MgGa [Cmcm] was studied in r2SCAN meta-GGA, where its volume-specific absorption cross-section σ_abs/V of a small sphere in H₂O (400–700 nm) equals 8.5 μm²/μm³ and its volume-specific absorption cross-section σ_abs/V of a small sphere in H₂O (700–1350 nm) equals 6.7 μm²/μm³.
Within r2SCAN meta-GGA, Zr2VPdN [P4/mmm] is found to have a volume-specific absorption cross-section σ_abs/V of a small sphere in H₂O (400–700 nm) of 15 μm²/μm³ and a volume-specific absorption cross-section σ_abs/V of a small sphere in H₂O (700–1350 nm) of 5.3 μm²/μm³.
Within r2SCAN meta-GGA, AgZnIn [P4/nmm] is found to have a volume-specific absorption cross-section σ_abs/V of a small sphere in H₂O (400–700 nm) of 6.7 μm²/μm³ and a volume-specific absorption cross-section σ_abs/V of a small sphere in H₂O (700–1350 nm) of 2.2 μm²/μm³.
Ba3Pd7Cu2 [R-3m] was studied in r2SCAN meta-GGA, where its volume-specific absorption cross-section σ_abs/V of a small sphere in H₂O (400–700 nm) equals 15 μm²/μm³ and its volume-specific absorption cross-section σ_abs/V of a small sphere in H₂O (700–1350 nm) equals 3.2 μm²/μm³.
MgRh2PtB [P4/mmm] was studied in r2SCAN meta-GGA, where its volume-specific absorption cross-section σ_abs/V of a small sphere in H₂O (400–700 nm) equals 14 μm²/μm³ and its volume-specific absorption cross-section σ_abs/V of a small sphere in H₂O (700–1350 nm) equals 3.5 μm²/μm³.
Within r2SCAN meta-GGA, Ti2AlB2 [Cmmm] is found to have a volume-specific absorption cross-section σ_abs/V of a small sphere in H₂O (400–700 nm) of 12 μm²/μm³ and a volume-specific absorption cross-section σ_abs/V of a small sphere in H₂O (700–1350 nm) of 5.3 μm²/μm³.
Sc2CoGaC [P4/mmm] was studied in r2SCAN meta-GGA, where its volume-specific absorption cross-section σ_abs/V of a small sphere in H₂O (400–700 nm) equals 16 μm²/μm³ and its volume-specific absorption cross-section σ_abs/V of a small sphere in H₂O (700–1350 nm) equals 5.4 μm²/μm³.
Pr2AuP2O [C2/m] was studied in r2SCAN meta-GGA, where its volume-specific absorption cross-section σ_abs/V of a small sphere in H₂O (400–700 nm) equals 8.8 μm²/μm³ and its volume-specific absorption cross-section σ_abs/V of a small sphere in H₂O (700–1350 nm) equals 2.8 μm²/μm³.